DFT results

With B3LYP-D4/C-PCM with no outer waters, we obtain for aqueous [La(C2H6O7P2)(H2O)6]⁺ (square antiprismatic, singlet, ligand bound by 2 phosphoryl O, protonated at alcohol O and phosphoryl O ×2; ligand, in any protonation state: 1-hydroxyethane-1,1-diphosphonate) a shortest bond length from La to the ligand's phosphoryl O of 2.477 Å, a longest bond length from La to the ligand's phosphoryl O of 2.489 Å, a shortest bond length from La to water of 2.651 Å and a longest bond length from La to water of 2.664 Å.